Computed values

a-InGaZnO4 (cooling rate 3 K/ps), Ga atom (with a share of the trapped electrons; neighbours O at 1.86 and 1.87 Å; nearest metal Ga at 2.56 Å; 3.53 Å from the defect) at an O vacancy holding one H (charge -1; as H on metal; the missing O was bonded to 1 Ga and 2 Zn; nearest metals Ga at 1.8 Å, Zn at 2.0 Å, Zn at 2.7 Å, Ga at 3.0 Å and Ga at 3.3 Å) by HSE06 ΔSCF on r2SCAN geometries (remark: not checked against measurements; a learned potential made the glass; metals trap two of the electrons, and in HSE06 such forms are almost never as stable as charge +1; includes a lasting rearrangement of the glass; without the cell's charged background, about 0.2 eV higher per unit of positive charge) -> Ga 2p XPS binding energy shift vs. the mean over Ga atoms in the defect-free film -0.35 eV
alpha-quartz SiO2 (space group P3221), C on Si's site next to P on Si's site, charge 0, spin 1/2, about C1 symmetry, nucleus: P with 4 O at 1.45 to 1.58 Å, part of the defect, 4.01 Å from the atom with the most spin by PBEsol on HSE06 geometries (remark: this charge is never the stable one; the isotropic part lacks core polarization; in a test radical the isotropic part was over 25% off the all-electron value) -> isotropic ³¹P hyperfine coupling constant 3.49 MHz, b(³¹P) (A∥ = a + 2b) 0.39 MHz